LiAgH2 (I4_1/amd)
functional: LDA
energy of formation: -0.19 eV/atom

InGa2AlO6 (Cm)
functional: PBEsol
energy of formation: -2.04 eV/atom

Hf4NbN5 (I4/mmm)
functional: PBEsol
energy of formation: -1.81 eV/atom

SnSiO4 (P21)
functional: r²SCAN
remark: doubtful: it includes the strain energy of another functional's geometry
energy of formation: -2.20 eV/atom

KLiBi2O6 (R3)
functional: PW91
remark: doubtful: it includes the strain energy of another functional's geometry
energy of formation: -1.16 eV/atom

Sr2IrO2S2 (Imm2)
functional: MACE-MPA-0 (machine-learned potential)
energy of formation: -1.53 eV/atom

In3GaAs3Bi (Amm2)
functional: PW91
energy of formation: -0.14 eV/atom

indium vanadate (P-42_1m)
functional: PBE
energy of formation: -1.79 eV/atom